Calculated properties

formula & space group & method & mixing enthalpy with respect to Cm Cd3HgSe3Te and Cm Cd3HgS3Te [meV per atom] \\
\hline
monoclinic Cd3HgSe2STe & Cm & DFT (LDA) & 3.299 \\